Computed values

- CH3C(C)(CH3)NH2 adsorbed on the Ru (0001) facet: optB88-vdW//rev-vdW-DF2 (remark: the same calculation in rev-vdW-DF2 missed its lab check) formation energy (against CH4(g), NH3(g) and H2(g)) 1.87 eV